Calculated properties

We ran r²SCAN on CaTaN2 (space group Fd-3m, cubic) and found that its crystallographic density Dx is 8.62 g/cc, its ΔE vs. competing phases is 35 meV per atom, its energy of cohesion is 6.32 eV per atom and its DOS at EF is 0.22 per eV per atom.

We ran r2SCAN+U on NiFeTi2O6 (space group P1, triclinic) and found that its crystallographic density Dx is 4.91 g/cc and its ΔE vs. competing phases is 5 meV per atom.

When Li5Ti7Os6 (space group P4/mmm) is calculated with r2SCAN+rVV10, the crystallographic density Dx is 8.57 g/cc, the ΔE vs. competing phases is 78 meV per atom, the energy of cohesion is 5.69 eV per atom and the DOS at EF is 0.30 per eV per atom.

We ran r²SCAN on full-Heusler Co2TaSi and found that its crystallographic density Dx is 10.85 g/cc, its ΔE vs. competing phases is 158 meV per atom, its energy of cohesion is 5.87 eV per atom and its DOS at EF is 0.26 per eV per atom.

When TlCuS (space group Pnma, orthorhombic) is calculated with r2SCAN+rVV10, the crystallographic density Dx is 7.95 g/cc, the ΔE vs. competing phases is -17 meV per atom and the energy of cohesion is 3.54 eV per atom.

When Cd2Al4Cr3Te12 (space group C2/m, monoclinic) is calculated with r2SCAN+rVV10, the crystallographic density Dx is 5.24 g/cc, the ΔE vs. competing phases is 18 meV per atom, the energy of cohesion is 3.31 eV per atom and the DOS at EF is 0.32 per eV per atom.

We ran r²SCAN on ZnGa2GeAsP3 (space group Cm, monoclinic) and found that its crystallographic density Dx is 4.47 g/cc, its ΔE vs. competing phases is 6 meV per atom and its energy of cohesion is 3.39 eV per atom.

We ran r²SCAN on LiTaW3Te2S6 (space group P6_3/mmc, hexagonal) and found that its crystallographic density Dx is 7.66 g/cc, its ΔE vs. competing phases is 20 meV per atom and its energy of cohesion is 5.16 eV per atom.

When CsSn9Se12S6 (space group P-3m1) is calculated with r2SCAN+rVV10, the crystallographic density Dx is 3.94 g/cc, the ΔE vs. competing phases is 45 meV per atom, the energy of cohesion is 3.46 eV per atom and the DOS at EF is 0.23 per eV per atom.

We ran r²SCAN on GdMg11FeSi11O36 (space group P1, triclinic) and found that its crystallographic density Dx is 4.47 g/cc, its ΔE vs. competing phases is 273 meV per atom and its energy of cohesion is 5.79 eV per atom.

When BeB2N2 (space group R-3m, rhombohedral) is calculated with r²SCAN, the crystallographic density Dx is 3.19 g/cc and the energy of cohesion is 5.77 eV per atom.

We ran r²SCAN on alpha-Zn2V2O7 and found that its crystallographic density Dx is 3.95 g/cc, its ΔE vs. competing phases is -20 meV per atom and its energy of cohesion is 5.17 eV per atom.

We ran r2SCAN+rVV10 on K2PbSnBr2Cl4 (space group P2_1/c, monoclinic) and found that its crystallographic density Dx is 3.73 g/cc, its ΔE vs. competing phases is 31 meV per atom and its energy of cohesion is 3.26 eV per atom.

We ran r²SCAN on CrCo31Si15B (space group Pm) and found that its crystallographic density Dx is 7.67 g/cc, its energy of cohesion is 4.98 eV per atom and its DOS at EF is 0.533 per eV per atom.

When skutterudite Sn3Ir2Te3 (space group R-3, rhombohedral) is calculated with r2SCAN+rVV10, the crystallographic density Dx is 9.08 g/cc, the ΔE vs. competing phases is -74 meV per atom and the energy of cohesion is 4.59 eV per atom.

We ran r²SCAN on AuAl (space group Pnma, orthorhombic) and found that its crystallographic density Dx is 10.80 g/cc, its ΔE vs. competing phases is 4 meV per atom, its energy of cohesion is 3.90 eV per atom and its DOS at EF is 0.23 per eV per atom. When AuAl (monoclinic B31, P21/m) is measured, the density is 10.7 g/cm³.

We ran r²SCAN on CeAl2N3 (space group Cmc21) and found that its crystallographic density Dx is 5.02 g/cc, its ΔE vs. competing phases is 102 meV per atom and its energy of cohesion is 5.81 eV per atom.

We ran r²SCAN on ZrTaS (space group P4/nmm, tetragonal) and found that its crystallographic density Dx is 9.15 g/cc, its ΔE vs. competing phases is 117 meV per atom, its energy of cohesion is 6.66 eV per atom and its DOS at EF is 0.42 per eV per atom.

When Ba2NiNbO6 (space group P63/mmc) is calculated with r2SCAN+U, the crystallographic density Dx is 6.53 g/cc and the ΔE vs. competing phases is 19 meV per atom.

We ran r2SCAN+rVV10 on Al2(TeO3)3 (space group P6_3/m, hexagonal) and found that its crystallographic density Dx is 4.96 g/cc, its ΔE vs. competing phases is 39 meV per atom and its energy of cohesion is 4.80 eV per atom.

We ran r2SCAN0 on Mg8(TeO4)(SO4)7 (space group Cmm2) and found that its crystallographic density Dx is 3.29 g/cc and its ΔE vs. competing phases is 36 meV per atom.

We ran r2SCAN+rVV10 on IrOsSbTeS2 (space group P21) and found that its crystallographic density Dx is 10.46 g/cc, its ΔE vs. competing phases is 100 meV per atom and its energy of cohesion is 5.02 eV per atom.

When CaMgZr2N4 (space group R3m) is calculated with r²SCAN, the crystallographic density Dx is 4.81 g/cc, the ΔE vs. competing phases is 78 meV per atom and the energy of cohesion is 5.90 eV per atom.

We ran r2SCAN+rVV10 on Y2Te3 (space group Ia-3, cubic) and found that its crystallographic density Dx is 5.23 g/cc, its ΔE vs. competing phases is 58 meV per atom and its energy of cohesion is 4.87 eV per atom.